rutile TiO2, rhenium at the titanium position (Re(Ti)), net magnetization 3 μB (q = 0), 4 μB (q = -1); HISS (remark: the spin is unsure; depends on the cell's size); generalized coordinate change ΔQ, charge states 0/-1: 1.35 amu^½ Å; maximum displacement of any atom between the q = 0 and q = -1 geometries: 0.11 angstrom
α-PbO2 form of TiO2 co-doped on the Ti sublattice with 2 Y and 1 Mo per 16 formula units, lowest in energy of the arrangements tried, cell shape and volume relaxed; HSE06 on r2SCAN+rVV10 geometries (remark: the same calculation in r2SCAN+rVV10 missed its lab check; the rutile cell is partly reconstructed; the rutile cell can't hold a distortion that may lower it; the α-PbO2-type cell is partly reconstructed; these methods wrongly put other TiO2 phases below rutile; the α-PbO2-type cell's phonons weren't tested); energy relative to rutile: -70.1 meV per formula unit